| Compound | Symmetry | Theory | Result |
|---|---|---|---|
| Rb2NaUCl8 | P2/m | r2SCAN+U | electron mass (at 2° from [101]) 9.0 m_e |
| KCu4AsS4 | P2_1 | DFT-r2SCAN | electron mass (along b) 0.97 m_e; electron mass (at 13° from a) 1.1 m_e; electron mass (at 13° from the normal to the ab plane) 2.0 m_e |